Computed values

compound, symmetry, system, theory, remark, result
α-Al2O3, R-3c, "H–H defect pair (H_i–H_i), charge +2, C1 symmetry, local vibrational mode: the 3rd highest of 6, a bend or wag of H across its bond to O", r²SCAN, -, mode frequency (harmonic) 1277 cm-1; wavenumber ν̃ in the harmonic approximation for ²H on both H sites of the defect 940 cm-1; harmonic wavenumber after ¹⁶O → ¹⁸O isotopic substitution of one oxygen atom 0.99 Å from the defect's hydrogen 1274 cm-1
bare (111) face of copper, -, "bis(ethylcyclopentadienyl)ruthenium adsorbed on a full inhibitor layer of butanethiol (bound by BuSH → C4H9S* + ½ H2; 6.1 per nm²), 1.48 nm² cell", r²SCAN+rVV10, -, shortest H(molecule)–H(inhibitor) distance 2.17 angstrom; precursor Ru height above the top non-hydrogen atom of the undisturbed layer 4.0 angstrom; net QTAIM (Bader) charge of the adsorbed species 0.00 e
amorphous In-Ga-Zn oxide (In:Ga:Zn = 3:2:1), -, "O atom (bonded to 2 In and 1 Ga; 3.19 Å from the defect) at an O vacancy holding one H (charge +1; as H on metal; the missing O was bonded to 3 In and 1 Ga; nearest metals In at 1.9 Å, In at 2.2 Å, In at 2.6 Å, Ga at 2.7 Å and In at 3.8 Å)", r²SCAN, "not checked against measurements; a learned potential made the glass; without the cell's charged background, about 0.2 eV higher per unit of positive charge; with the core hole its sign may differ", "O 1s binding energy shift without final-state effects, relative to the O average in the defect-free film -0.20 eV; defect-induced initial-state shift in the O 1s binding energy of the same atom 0.08 eV"
amorphous oxide with a metal composition of In:Ga:Zn = 1:3:2, -, "Ga atom (neighbours O at 1.81, 1.84 and 1.88 Å; nearest metal Zn at 2.93 Å; 1.62 Å from the defect) with the most spin in its sphere at an O vacancy (charge +1; the missing O was bonded to 1 In, 1 Ga and 2 Zn; nearest metals Ga at 1.6 Å, Zn at 1.8 Å, In at 2.6 Å, Zn at 2.8 Å and Ga at 3.4 Å)", LAK on r²SCAN geometries, a learned potential made the glass; this form is never the stable one in HSE06, s-projected atomic spin population (PAW sphere) 0.110 electrons; p spin population ρp inside the atom's PAW sphere 0.112 electrons; d contribution to the atomic spin moment inside the PAW sphere 0.003 electrons
"Zn and Zr co-doped wurtzite GaN (8.33% and 8.33% of cation sites, respectively)", -, "stress-free, one quasi-random Ga40Zn4Zr4N48 cell, single domain", r²SCAN+rVV10, not checked against measurements, "piezoelectric constant e33 1.20 C/m2; piezoelectric constant e31 -0.51 C/m2; piezoelectric constant e15 -0.31 C/m2; thin-film piezoelectric stress constant e31,f (clamped) -0.90 C/m2"
"bare NiSi(010), in the setting Pnma, whose b is the shortest axis", -, "C atom (bonded to H, C and S, and to Si of the surface) of intact adsorbed thiophene, coverage 0.89 per nm²", r²SCAN ΔSCF on r²SCAN+rVV10 geometries, "its lab check passed, but had no case like this; the thin slab distorts; the surface is metastable, as it has a lower form", "C 1s binding energy (referenced to the Fermi level, calibrated to one measured line) 284.85 eV"
low-density amorphous InGaZnO4 (5.53 g/cm³), -, "Ga atom (with a share of the trapped electrons; neighbours O at 1.88, 1.93 and 1.95 Å; nearest metal Zn at 2.55 Å; 1.63 Å from the defect) at an O vacancy (charge 0; the missing O was bonded to 1 In, 1 Ga and 2 Zn; nearest metals Ga at 1.6 Å, Zn at 1.8 Å, In at 2.2 Å, Zn at 2.6 Å and Ga at 3.5 Å)", r²SCAN, a learned potential made the glass, Δns in the atomic sphere relative to the same atom without the defect 0.10
dissociation of adsorbed COOH into adsorbed CO2 and H on Ru(10-15), -, -, RPBE//rev-vdW-DF2, not checked against measurements, ΔEr (each adsorbed species calculated separately) -0.18 eV
MoSi2-type AlAu2, I4/mmm, r2SCAN structure, LAK + Boltzmann transport with a constant relaxation time, the same calculation in r2SCAN missed its lab check on Hall coefficients for a constant mean free path; the lattice has imaginary phonons at 295 K in one or more functionals, "295 K ordinary Hall coeff. (low field, B along a, − for electrons, + for holes) 0.538 ×10⁻¹⁰ m³/C; ordinary weak-field Hall coefficient at 295 K with the field along the c axis (negative for electron-like carriers) 0.281 ×10⁻¹⁰ m³/C; ordinary RH at 295 K (low-field limit, directional average, negative if electron-like) 0.452 ×10⁻¹⁰ m³/C"
C in place of one Co atom 3.8 Å below the Si-terminated CoSi2(111) surface, -, -, rev-vdW-DF2, this method missed its lab check on pure metals; the thin clean slab is slightly more stable with its upper planes slid, substitution energy E_sub with μ_C = E(CH4) − 2 E(H2) in the gas phase and μ_Co from FM bulk Co 4.20 eV
interstitial H near the interface of nitrided SiO2 on 4H-SiC(11-20), -, "5.3 Å into the 4H-SiC from interface 2, bonded to 1 C + 1 Si at charge +1, bonded to 4 Si at charge -1", r²SCAN, one site in one model; shallow levels aren't counted; its depth differs with its charge, most stable defect charge state at the valence-band edge of 4H-SiC 1 e; defect charge state with the Fermi level at the conduction band edge of 4H-SiC -1 e
amorphous oxide with a metal composition of In:Ga:Zn = 2:1:1, -, "O atom (of a hydroxyl; neighbours Ga at 2.12 Å (which has 6 O), In at 2.18 Å (6 O), In at 2.33 Å (6 O); H at 0.978 Å; 0.98 Å from the defect) at interstitial H (charge +1; as a hydroxyl; nearest metals In at 2.6 Å, In at 2.8 Å, Ga at 2.8 Å, In at 2.9 Å and Ga at 3.1 Å)", r²SCAN with a full core hole, such values missed their lab check; a learned potential made the glass, defect-induced shift of the same atom's O K-edge onset 2.21 eV; O K-edge NEXAFS centroid shift referenced to the same atom without the defect 0.80 eV